Task: estimate the DFT (PBE) result for a V_C^{×} center (next to 5 Hf and 1 Ti) in Hf3TiC2N2 [#99] (supercell size: 32 atoms, reference: pure elements).
Answer: defect formation enthalpy ΔH_f 1.78 eV

Task: estimate the revPBE+D3 result for a V_Te^{×} center in BiSbSe2Te [#160] (supercell size: 35 atoms, reference: pure elements) (remark: doubtful: it includes the strain energy of another functional's geometry).
Answer: defect formation enthalpy ΔH_f 1.82 eV

Q: What does DFT-LDA give for a V_Bi^{×} center (next to 6 S) in Bi2Sb2S3Te3 [#8] (supercell size: 30 atoms, reference: pure elements) (remark: doubtful: it includes the strain energy of another functional's geometry)?
A: The defect formation enthalpy ΔH_f is 2.69 eV.

Task: estimate the DFT (r2SCAN) result for a Ge_i^{×} center in GeBi4Te7 [#164] (supercell size: 36 atoms, reference: pure elements) (remark: doubtful: it includes the strain energy of another functional's geometry).
Answer: defect formation enthalpy ΔH_f 2.31 eV